Computed values

Within transition-state theory on HSE06-D3(BJ)//r²SCAN+rVV10, the reaction HfCl4 → HfCl3* + Cl* (opening one of the surface's Si-O bonds) on dried amorphous SiO2 surface exposing strained Si sites (free OH density 1.4 nm⁻²) (surface cell area 1.45 nm², p = 10 Pa) (remark: r2SCAN+rVV10 missed its lab check on sticking probabilities; a higher saddle may lie on the way; one patch of a glass that a learned potential made; the slab has a lower form) is found to have a log10 of the net rate per site in s⁻¹, ignoring competing reactions (150 °C) of 4.2, a log10 of the net rate per site in s⁻¹, ignoring competing reactions (250 °C) of 4.1, a log10 of the net rate per site in s⁻¹, ignoring competing reactions (350 °C) of 4.1 and a log10 of the net rate per site in s⁻¹, ignoring competing reactions (450 °C) of 4.0. Within transition-state theory on rev-vdW-DF2//r²SCAN+rVV10, the reaction Ru(EtCp)2 → C14H17Ru* + H* (by C-H scission; Ru(EtCp)2 = bis(ethylcyclopentadienyl)ruthenium) at a full inhibitor layer of (tert-butyl)(dimethylamino)dimethylsilane (bound by SiMe2(tBu)(NMe2) → SiC8H20N* + ½ H2; 1.9 per nm²), less one molecule per cell, on bare Ru(0001) surface (surface cell area 1.57 nm², p = 10 Pa) (remark: not checked against measurements; an unconfirmed saddle; assumes that the H is carried off; the inhibitors move aside, over an unknown barrier; with estimated vibrations) is found to have a log10 of the net rate per site in s⁻¹, ignoring competing reactions (150 °C) of 4.2, a log10 of the net rate per site in s⁻¹, ignoring competing reactions (250 °C) of 4.1 and a log10 of the net rate per site in s⁻¹, ignoring competing reactions (350 °C) of 4.1. Within transition-state theory on ωB97M-V//r²SCAN+rVV10, the reaction Ru(chd)(CO)2* + H2 → RuH(CO)2(chd·H)* (and then RuC8H10O2 leaves to the gas) on a-HfO2 (6.7 OH nm⁻²) bearing Ru(chd)(CO)2* from Ru(chd)(CO)3 → Ru(chd)(CO)2* + CO (surface cell area 1.19 nm², p = 10 Pa) (remark: not checked against measurements; a higher saddle may lie on the way; a lower path may exist; an upper limit; one patch of a glass that a learned potential made) is found to have a log10 of the net rate per site in s⁻¹, ignoring competing reactions (150 °C) of -5.9, a log10 of the net rate per site in s⁻¹, ignoring competing reactions (250 °C) of -4.0, a log10 of the net rate per site in s⁻¹, ignoring competing reactions (350 °C) of -2.7 and a log10 of the net rate per site in s⁻¹, ignoring competing reactions (450 °C) of -1.8. Within transition-state theory on rev-vdW-DF2//r²SCAN+rVV10, the reaction Ru(EtCp)2 → C14H17Ru* + H* (by C-H scission; Ru(EtCp)2 = bis(ethylcyclopentadienyl)ruthenium) at a full inhibitor layer of (dimethylamino)dimethyl(octyl)silane (bound by SiMe2(nOct)(NMe2) → SiC12H28N* + ½ H2; 1.3 per nm²) on bare Cu(111) surface (surface cell area 1.48 nm², p = 10 Pa) (remark: not checked against measurements; an unconfirmed saddle; assumes that the H is carried off; the inhibitors move aside, over an unknown barrier; with estimated vibrations) is found to have a log10 of the net rate per site in s⁻¹, ignoring competing reactions (150 °C) of -13.4, a log10 of the net rate per site in s⁻¹, ignoring competing reactions (250 °C) of -11.0 and a log10 of the net rate per site in s⁻¹, ignoring competing reactions (350 °C) of -9.3. Within transition-state theory on rev-vdW-DF2//r²SCAN+rVV10, the reaction HfCl4 → HfCl3* + Cl* at a full inhibitor layer of acetone (bound by acetone → C3H5O* + ½ H2; 4.7 per nm²) on bare W(110) surface (surface cell area 1.48 nm², p = 10 Pa) (remark: not checked against measurements; from a constrained structure, not a true saddle; the product can fall back, so it assumes a further step that takes 1 s; the top may be a constrained point on the way into the layer; with estimated vibrations) is found to have a log10 of the net rate per site in s⁻¹, ignoring competing reactions (150 °C) of -13.0, a log10 of the net rate per site in s⁻¹, ignoring competing reactions (250 °C) of -13.2 and a log10 of the net rate per site in s⁻¹, ignoring competing reactions (350 °C) of -13.3. Within transition-state theory on rev-vdW-DF2//r²SCAN+rVV10, the reaction [C6H13BO2]* + Ru(tmm)(CO)3 → [C6H13BO2]Ru(tmm)(CO)2* + CO (Ru(tmm)(CO)3 = tricarbonyl(trimethylenemethane)ruthenium) at a full inhibitor layer of pinacolborane (bound by HBpin → HBpin*; 2.2 per nm²), less one molecule per cell, on clean TiN(100) (surface cell area 1.78 nm², p = 10 Pa) (remark: not checked against measurements; from a constrained structure, not a true saddle; its electronic state is in doubt; the final products' energy is unknown; with estimated vibrations) is found to have a log10 of the net rate per site in s⁻¹, ignoring competing reactions (150 °C) of -22.9, a log10 of the net rate per site in s⁻¹, ignoring competing reactions (250 °C) of -19.0 and a log10 of the net rate per site in s⁻¹, ignoring competing reactions (350 °C) of -16.3.